DFT results

Crystal & Space group & Functional & Remark & Energy of mixing ΔE_mix (reference states: InGa2Al3As6 and InGa2Al3P6, both in space group P1) [meV atom⁻¹] \\
\hline
In2Ga4Al6As3P9 & P1, No. 1 & HSEsol & doubtful: it includes the strain energy of another functional's geometry & 3.778 \\